DFT results

formula & space group & case & method & remark & result \\
\hline
SnGe & P-3m1, #164 & P dopant on a Ge site (next to 1 Ge and 3 Sn), dopant: P, 25% & DFT-PBEsol & - & N(E) within ~0.4 eV of E$_{F}$ 0.204 states/eV per atom \\
ScAgSn & P31m, #157 & In dopant on a Sn site (next to 6 Ag and 3 Sc), 1 out of 9 & DFT-r2SCAN & - & N(E) within ~0.4 eV of E$_{F}$ 0.292 states/eV per atom \\
TaWS$_{3}$Te & P3m1, #156 & Sb dopant on a Ta site, 1 out of 4 & r²SCAN+D3(BJ) & - & N(E) within ~0.4 eV of E$_{F}$ 0.266 states/eV per atom \\
Co$_{3}$Cu$_{3}$Cd$_{2}$N$_{2}$ & P-4m2, #115 & - & DFT (LDA) & - & N(E) within ~0.4 eV of E$_{F}$ 0.669 states/eV per atom; spin polarization P close to the Fermi level -35.96 %; maximum local spin moment 0.905 μB \\
Hf2Zr2N3 & R3m & Nb substituting for Hf (6-fold site), 1 in 8 & DFT-PBEsol & doubtful: the average over energy may be far from the value at the Fermi level itself, and can even change the other way & N(E) within ~0.4 eV of E$_{F}$ 0.418 states/eV per atom \\
NaScBi2Sb2 & Amm2 & Pb substituting for Bi (8-fold site), 10% Pb & DFT-r2SCAN & - & N(E) within ~0.4 eV of E$_{F}$ 0.314 states/eV per atom \\
NbSiC2 & R3m & neutral C vacancy (next to 3 Nb and 1 Si), 28-atom cell & DFT-PBEsol & - & N(E) within ~0.4 eV of E$_{F}$ 0.389 states/eV per atom \\
TiMoC & P3m1 & - & DFT-PBE & - & N(E) within ~0.4 eV of E$_{F}$ 0.602 states/eV per atom \\
CrAsBr & P3m1 & Se substituting for Br, 1 in 9 & DFT (LDA) & - & N(E) within ~0.4 eV of E$_{F}$ 0.585 states/eV per atom; spin polarization P close to the Fermi level 57.21 %; cell spin magnetic moment 17.79 μB; maximum local spin moment 2.857 μB \\
CaCuP & P6$_{3}$/mmc, #194 & Cd dopant on a Cu site, dopant: Cd, 12.5% & DFT-PBE & doubtful & N(E) within ~0.4 eV of E$_{F}$ 0.226 states/eV per atom \\
TaWMoS$_{6}$ & P3m1, #156 & - & rVV10 & - & N(E) within ~0.4 eV of E$_{F}$ 0.249 states/eV per atom \\
HfZrN & Pmn2$_{1}$, #31 & C dopant on a N site, dopant: C, 12.5% & DFT-r2SCAN & - & N(E) within ~0.4 eV of E$_{F}$ 0.424 states/eV per atom \\